crystal  system  functional  maximum force opposing ejection of the O atom [eV/Å]  upward displacement of the O atom at maximum force [Å]  ejection angle from the surface normal as the O clears the surface [deg]  lateral kinetic energy of the O atom as it clears the surface [eV]  instantaneous kinetic energy of the substrate atoms as the O breaks clear [eV]  greatest atomic displacement in the substrate at the instant the recoiling O escapes [Å]
initially bare cubic TaN(100), then modified (added O: 5.2 per nm²)  recoil ejection of O from the surface, kick along the outward normal to the O atom, which has 2 O-Ta bonds to the surface and is outermost, 0.77 nm² cell at 0 K, one trajectory after a recoil of 8.864 eV  r2SCAN molecular dynamics  5.58  0.80  28  0.19  0.27  0.19